Q: What does HSE06 give for a neutral missing magnesium atom (VMg) (9-fold site) in SrMg5Zn2 (Immm) (24 atoms/cell)?
A: The DOS within ~0.4 eV of E_F is 0.415 states/eV per atom.